Computed values

Calculations on a vanadium interstitial defect in diamond cubic elemental silicon (charge +2, spin 3/2, about Td symmetry, nucleus: V with 10 Si at 2.47 to 2.76 Å, part of the defect and with the most spin) with HSE (remark: transition-metal guests' couplings missed their lab check; the orbital term is left out, and may be large) yield a principal ⁵¹V hyperfine value (smallest in size) of -64.7 MHz, a principal ⁵¹V hyperfine value (middle in size) of -64.7 MHz, a principal ⁵¹V hyperfine value (largest in size) of -64.7 MHz and a core-polarization part of the isotropic ⁵¹V hyperfine coupling of -189 MHz.